DFT results

r2SCAN+rVV10 run on (101) surface of α-cristobalite SiO2 with 4.9 Q³ silanols per nm², reaction O-H* + Si3H8 → O-SiH2(SiH3)* + SiH4 (first ligand exchange), A_cell = 1.63 nm² finished: saddle-point distance R(H···Si) of the bond formed in the reaction = 2.29 angstrom, saddle-point distance R(Si···O) of the bond formed in the reaction = 1.85 angstrom, TS bond length of the scissile O-H bond = 1.01 angstrom, Si-Si distance at the transition state (a bond that the reaction breaks) = 2.76 Å, lower limit of the transition-state imaginary vibrational frequency = 202 cm-1